Calculated properties

(211)-oriented Nb<sub>2</sub>ReOs surface [No. 225] by r²SCAN → surface energy 2.86 J/m2
(10-10)-oriented MoAl<sub>2</sub> surface [No. 180] by r²SCAN → surface energy 1.60 J/m2
(111)-oriented CsAu<sub>3</sub>Si<sub>2</sub> surface [No. 59] by r²SCAN → surface energy 0.56 J/m2
(100)-oriented CsTlO surface [No. 12] by r²SCAN → surface energy 0.12 J/m2
(01-1)-oriented Be<sub>8</sub>Cd<sub>8</sub>Si<sub>16</sub>As<sub>31</sub>P surface [No. 1] by r²SCAN (remark: may be polar) → surface energy 0.91 J/m2
(102)-oriented SrMg<sub>8</sub>Hg<sub>16</sub>Cd<sub>7</sub>S<sub>32</sub> surface [No. 121] by r²SCAN → surface energy 0.47 J/m2
(101)-oriented UCoAs<sub>2</sub> surface [No. 129] by r²SCAN → surface energy 1.22 J/m2
(010)-oriented Pb<sub>15</sub>CrS<sub>48</sub> surface [No. 8] by r2SCAN+rVV10 (remark: perhaps lowered by a distortion) → surface energy 0.61 J/m2
(001)-oriented Ca<sub>7</sub>CuZn<sub>24</sub>O<sub>32</sub> surface [No. 1] by r²SCAN → surface energy 0.82 J/m2
(10-10)-oriented Ti<sub>2</sub>ZnC surface [No. 194] by r²SCAN → surface energy 1.67 J/m2
YCu4Si3 [P4/mmm], (101) surface by r²SCAN → surface energy 1.43 J/m2
CaIn2S4 [Imma], (001) surface by r²SCAN → surface energy 0.37 J/m2
MoGa15Ge4Sb8Te4 [P1], (001) surface by r2SCAN+rVV10 → surface energy 0.70 J/m2
(210)-oriented half-Heusler CePtBi surface by r²SCAN → surface energy 0.99 J/m2
(112)-oriented Fe<sub>3</sub>Ni surface [No. 65] by r²SCAN → surface energy 2.40 J/m2
(401)-oriented C<sub>2</sub>ONSF surface [No. 29] by r2SCAN+rVV10 → surface energy 0.14 J/m2
(20-21)-oriented TiS surface [No. 187] by LDA → surface energy 2.04 J/m2
(001)-oriented TaBe surface [No. 63] by r²SCAN → surface energy 3.06 J/m2
(10-10)-oriented BiZr<sub>2</sub>O<sub>2</sub> surface [No. 164] by r2SCAN+rVV10 (remark: perhaps lowered by a distortion) → surface energy 0.75 J/m2
(010)-oriented Sc<sub>3</sub>Ga<sub>4</sub> surface [No. 63] by r²SCAN → surface energy 1.21 J/m2
Lu2Se3 [Fddd], (102) surface by r²SCAN → surface energy 0.64 J/m2
(10-10)-oriented Ba<sub>3</sub>In<sub>2</sub>WO<sub>9</sub> surface [No. 164] by r²SCAN → surface energy 1.13 J/m2
CsYZnTe3 [Cmcm], (041) surface by r2SCAN+rVV10 → surface energy 0.41 J/m2
(001)-oriented SrGa<sub>2</sub>O<sub>4</sub> surface [No. 4] by r²SCAN → surface energy 1.11 J/m2
V2Cr2C3 [Cmcm], (131) surface by r²SCAN → surface energy 2.21 J/m2
(010)-oriented HfZr<sub>2</sub>Mn<sub>8</sub>Al surface [No. 8] by r²SCAN → surface energy 1.81 J/m2
(110)-oriented Th<sub>3</sub>Ni<sub>3</sub>Ge<sub>4</sub> surface [No. 220], spin polarisation off by r²SCAN → surface energy 1.20 J/m2
(105)-oriented alpha-WB surface [No. 141] by r²SCAN → surface energy 2.89 J/m2
CdSb2 [I4122], (100) surface by r2SCAN+rVV10 → surface energy 0.54 J/m2
(121)-oriented perovskite SrIrO<sub>3</sub> surface [No. 62] by r²SCAN → surface energy 1.30 J/m2
(01-1)-oriented Zn<sub>12</sub>SnGe<sub>5</sub>O<sub>24</sub> surface [No. 1] by r²SCAN → surface energy 1.08 J/m2
(021)-oriented HfPtZn surface [No. 63] by r²SCAN → surface energy 1.91 J/m2